formula, symmetry, case, functional, remark, result
Ti8Ir2Ga, "C2/m, #12", -, r2SCAN-L, -, mean density of states in a window of roughly ±0.4 eV centred on E_F 1.073 states/eV per atom
NiTeO, "P4/nmm, #129", "N substituting for O (N(O)), doped with 25% nitrogen", rev-vdW-DF2, -, mean density of states in a window of roughly ±0.4 eV centred on E_F 0.703 states/eV per atom
Ti2MoAu, "P4/mmm, #123", "neutral Mo on the Ti site (Mo(Ti)), 32-atom host supercell", r2SCAN, -, mean density of states in a window of roughly ±0.4 eV centred on E_F 0.805 states/eV per atom
L12 TiCo3, -, "Re substituting for Co (Re(Co)), doped with 16.7% rhenium", PBEsol, -, mean density of states in a window of roughly ±0.4 eV centred on E_F 1.262 states/eV per atom; net magnetic moment of the simulation cell (spin only) 0.009 Bohr magnetons; largest local spin magnetic moment μ_spin 0.009 Bohr magnetons
ZrMoAl6, P4/mmm, -, BLYP, -, mean density of states in a window of roughly ±0.4 eV centred on E_F 0.393 states/eV per atom
Ni2CuAl, "I-4m2, #119", "Co substituting for Ni (Co(Ni)) (site 1 of 2), on 1 of 16 sublattice sites", OFR2, -, mean density of states in a window of roughly ±0.4 eV centred on E_F 0.749 states/eV per atom; near-E_F spin polarization -11.05 %; net magnetic moment of the simulation cell (spin only) 1.646 Bohr magnetons; largest local spin magnetic moment μ_spin 1.119 Bohr magnetons
HfV6Ga6, "Immm, #71", "neutral vacant Ga site (Va(Ga)) (7-fold site), 26-atom host supercell", PBEsol, doubtful: it relaxed to a cell whose proportions differ from the given one's by over 8%, mean density of states in a window of roughly ±0.4 eV centred on E_F 0.836 states/eV per atom
Hf2Ti3Nb3C4, "P3m1, #156", "neutral vacant Hf site (Va(Hf)) (next to 6 Hf, 3 Nb and 3 Ti), 48-atom host supercell", r2SCAN+SOC, -, mean density of states in a window of roughly ±0.4 eV centred on E_F 0.588 states/eV per atom
Nb3CoRu2Si3, "Amm2, #38", -, optB88-vdW, -, mean density of states in a window of roughly ±0.4 eV centred on E_F 0.768 states/eV per atom
ordered HfTa0.25Nb0.75N, "I4mm, #107", -, r2SCAN+SOC, -, mean density of states in a window of roughly ±0.4 eV centred on E_F 0.458 states/eV per atom; alloy formation enthalpy from the P4/nmm parent compounds HfNbN and HfTaN 0.916 meV per atom
TiVO4, "Pnc2, #30", -, HSE06, -, mean density of states in a window of roughly ±0.4 eV centred on E_F 0.000 states/eV per atom; largest local spin magnetic moment μ_spin 0.863 Bohr magnetons
Ba2Zn4In3Sn, P-4m2, "Au substituting for Zn (site 2 of 3), 1 in 16", HSE12, -, mean density of states in a window of roughly ±0.4 eV centred on E_F 0.332 states/eV per atom
NbW2Mo3, "Cmmm, #65", "neutral W on the Mo site (W(Mo)) (next to 4 Mo and 4 W), 36-atom host supercell", r2SCAN+rVV10, -, mean density of states in a window of roughly ±0.4 eV centred on E_F 0.437 states/eV per atom
Ti4GaAlN2, P-6m2, "neutral Ti vacancy (site 1 of 2), 32-atom cell", r2SCAN, -, mean density of states in a window of roughly ±0.4 eV centred on E_F 0.403 states/eV per atom
Ti6PdAu, "Pm-3, #200", "Zn substituting for Pd (Zn(Pd)), on 1 of 4 sublattice sites", r2SCAN+SOC, -, mean density of states in a window of roughly ±0.4 eV centred on E_F 1.092 states/eV per atom
InSnSb, R3m, -, rev-vdW-DF2, -, mean density of states in a window of roughly ±0.4 eV centred on E_F 0.421 states/eV per atom